DFT results

At the PBEsol level, Zr2VTe4 (C2/m) shows a net moment of 0.3 μB per atom.
At the PBEsol level, MgLa$_{2}$Y (P4mm) shows a volume of 31 Å³ per atom.
At the HSE06 level, the (110) facet of CV$_{2}$ (Pbcn) (slab thickness = 3.5 Å) shows a density of states within about 0.2 eV of the Fermi level of 0.314 states/eV per atom.
At the HSE06 level, Mg5Pb3S4Se2Te2 (I4mm) shows a calculated band gap of 0.0 eV.
According to PET-OMat-S (machine-learned potential), GeBiTe$_{3}$ (C2/m) has an energy of formation of -0.1 eV per atom.
At the r2SCAN+D3(BJ) level, the (010) facet of YHOSe (P2$_{1}$/m) (slab thickness = 13.8 Å) shows an ionization potential of 5.0 eV.
According to PBEsol, Cd substituting for Na in NaMgSb (P4/nmm) (25% Cd) has a calculated gap between filled and empty levels of 0.000 eV.
According to LDA, the (110) facet of NaCl-type GaTe (slab thickness = 4.1 Å) (remark: doubtful: it includes the strain energy of another functional's geometry) has a surface energy of 0.4 J/m².